Computed values

CrIrSi2 (space group P21/c) by DFT (r2SCAN) => theoretical density 9.08 g/cm3, energy above the lowest-energy combination of other phases 59 meV atom⁻¹, cohesive energy 5.47 eV/atom, total density of states (TDOS) at E_F 0.38 per eV per atom
Ba2ZrMoO6 (space group P4/mmm), bands: r2scan by DFT (r2SCAN) => frontier d-band width W 1.89 eV, maximum hopping amplitude t_max of the frontier d bands 0.385 eV, frontier d-level spread 0.12 eV
Mo3Mn (space group P4/mmm) by DFT (r2SCAN) => maximum atomic magnetic moment μ_max 2.93 Bohr magnetons, net magnetization 0.33 T, abs(P(E_F)) 31 %, energy of the lowest non-ferromagnetic order relative to the ferromagnetic state 20 meV per magnetic atom
Fe3Ni4Zn (space group P4/mmm), u: 7.0, double counting: fixed, bands: r2scan, kelvin: 600 by r²SCAN+DMFT at 600 K with U = 7 eV and a fixed double counting, paramagnetic => energy gap from paramagnetic DMFT 0.0 eV, max. long-lived local moment m_z (DMFT, PM phase) 2.31 Bohr magnetons, largest DMFT instantaneous local moment m_inst along the spin quantisation axis 2.61 Bohr magnetons
VMoS4F (space group P1) by r²SCAN+rVV10 (remark: the magnetic order is undecided) => net magnetization 0.2 μB per atom
Fe4Ni3PtSi16 (space group P4/mmm) by DFT (r2SCAN) => energy above the lowest-energy combination of other phases 40 meV atom⁻¹, total density of states (TDOS) at E_F 0.33 per eV per atom
CoTi2WN5 (space group C2/m) by DFT (r2SCAN) => heat of formation -0.9 eV/atom
BaSbS3 (space group P21/c) by vdW-DF-cx => net magnetization 0.0 μB per atom
NiInC (space group P-1) by DFT (r2SCAN) => volume per atom 15 A^3/atom
CdGa6GeAs8 (space group F-43m) by r²SCAN+rVV10 => volume per atom 23 A^3/atom
LiCrB2O4(OH)2 (space group C2/c) by r²SCAN+U => shear modulus G 105 GPa, elastic modulus 249 GPa
In2SiTe5 (space group C2221) by r²SCAN+rVV10 => volume per atom 35 A^3/atom